Calculated properties

PBE+U run on Sr3CrO5 (I4/mcm) finished: net moment = 0.22 μB/atom